First-principles data

At the PBE level, monoclinic HfZr3S8 (space group C2/c, #15) shows an electron effective mass m* of 0.76 m0.
At the rev-vdW-DF2 level, rhombohedral NaPO3 (space group R3m, #160) shows an electron effective mass m* of 0.58 m0.
According to LDA, monoclinic SnSiO4 (space group C2, #5) (under 3 GPa) has an electron effective mass m* of 0.52 m0.
According to r2SCAN, cubic Ba2FeNbO6 (space group Fm-3m, #225) (remark: doubtful) has an electron effective mass m* of 0.73 m0.
According to r²SCAN+rVV10, hexagonal SrSnO3 (space group P63mc, #186) has an electron effective mass m* of 0.36 m0.
According to r2SCAN, tetragonal SrCaTi2O6 (space group P4/mmm, #123) (cell parameters taken from BaCaTi2O6) has an electron effective mass m* of 0.62 m0.
At the PBEsol level, rhombohedral SrAl2HfO6 (space group R32, #155) shows an electron effective mass m* of 0.66 m0.
According to LAK, tetragonal Ga3Al2As5 (space group I-4m2, #119) has an electron effective mass m* of 0.10 m0.
According to PBE, monoclinic YSc2In3N6 (space group Cm, #8) (biaxial ε_∥ = +2.4%, (001) plane) has an electron effective mass m* of 0.18 m0.
At the GFN1-xTB (tight binding) level, β-Si3N4 shows an electron effective mass m* of 1.26 m0. Experimentally, Si3N4 (amorphous) has an electron mass of 0.5 m_e (film, approximate value).
At the PBE level, monoclinic ZrTiO4 (space group Pc, #7) (uniaxial strain ε = -0.75% along [100]) (remark: doubtful) shows an electron effective mass m* of 1.84 m0.
At the r2SCAN level, pyrochlore Pb2Ta2O7 (under 6 GPa) shows an electron effective mass m* of 0.93 m0.
At the GLLB-SC level, monoclinic W2Mo2S7Se (space group Pm, #6) shows an electron effective mass m* of 0.65 m0.
At the PBE+D3(BJ) level, tetragonal InGaAl2Sb4 (space group P-4m2, #115) (uniaxial strain ε = -1% along [110]) (remark: doubtful: the gap is so narrow that the bands may be inverted) shows an electron effective mass m* of 0.03 m0.
According to r2SCAN, cubic Cs2AgYCl6 (space group Fm-3m, #225) (remark: doubtful) has an electron effective mass m* of 0.51 m0.
According to PBEsol, Cs2N2O3S3 (space group Pm) (remark: doubtful) has an electron effective mass m* of 1.32 m0.
At the PBE level, monoclinic GeZr2TiO8 (space group C2/m, #12) shows an electron effective mass m* of 0.71 m0.
At the PBEsol level, orthorhombic W3MoSe6Te2 (space group Pmm2, #25) (remark: doubtful: the k-points may have missed a band edge, or a crossing of bands) shows an electron effective mass m* of 0.62 m0.
According to PBE, tetragonal LaYAl2O6 (space group P4/mmm, #123) has an electron effective mass m* of 0.53 m0.
At the TASK level, Zn4Te2SSe (space group Amm2) (at 6 GPa) shows an electron effective mass m* of 0.25 m0.
At the GLLB-SC level, zinc-blende AlAs (space group F-43m, #216) (biaxial ε_∥ = +0.8%, (110) plane) (remark: doubtful) shows an electron effective mass m* of 0.32 m0. In experiments on unstrained AlAs (F-43m), the electron mass is 0.34 m_e (300 K, density-of-states, per valley).
At the PBEsol level, monoclinic Be3Zn3S4Se2 (space group Cm, #8) (uniaxial strain ε = +0.5% along [001]) shows an electron effective mass m* of 0.21 m0.
At the PBE level, CdZn3O4 (space group Cm) shows an electron effective mass m* of 0.08 m0.
According to PBEsol, BaSrTi2O6 (space group P4/mmm) (on the lattice of BaSrZr2O6) (remark: doubtful) has an electron effective mass m* of 0.65 m0.
At the r2SCAN level, monoclinic HgZnS2 (space group Cm, #8) (ε = +3% along [010], all other strain components zero) shows an electron effective mass m* of 0.11 m0.
At the PBE level, hexagonal PbFCl (space group P63/mmc, #194) (uniaxial strain ε = +0.5% along [0001]) shows an electron effective mass m* of 0.60 m0.
According to PBE, wurtzite AlSb (space group P63mc) (+1% biaxial strain in the (11-20) plane) has an electron effective mass m* of 0.15 m0. Experimentally, unstrained AlSb (zincblende, F-43m) has an electron mass of 0.39 m_e (X minimum).
At the PBE+D3(BJ) level, orthorhombic Sb2Se3 (biaxial ε_∥ = +1%, (100) plane) shows an electron effective mass m* of 0.30 m0. In experiments on unstrained Sb2Se3 (Pnma), the electron mass is 2.2 m_e.
At the PBEsol level, 3C-SiC (+1.5% (001) biaxial strain, out-of-plane dimension fixed) shows an electron effective mass m* of 0.29 m0. Measurements on unstrained SiC (zincblende, F-43m) find an electron mass of 0.31 m_e.
At the PBE+D3 level, cubic perovskite CsCdF3 (space group Pm-3m, #221) (uniaxial strain ε = +3.6% along [001]) shows an electron effective mass m* of 0.39 m0.
At the PBEsol level, SrCaTiSnO6 (space group Pmmm) (remark: doubtful) shows an electron effective mass m* of 1.71 m0.
According to PBE, scheelite-type NaO4I (space group I41/a) (-3% biaxial strain in the (001) plane) has an electron effective mass m* of 0.52 m0.